Compound, Space group, Theory, Electron band mass [m_e]
Rb3K3Te2F2, "Fmmm, #69", r2SCAN, 0.29